{"formula": "gas-phase dissociative electron attachment e⁻ + SeCl(OSiMe3) → SeCl + OSiMe3⁻", "xc": "r2SCAN-D4//ωB97X-D3(BJ)", "remark": "not checked against measurements", "0 K thermochemical threshold energy [eV]": -0.07}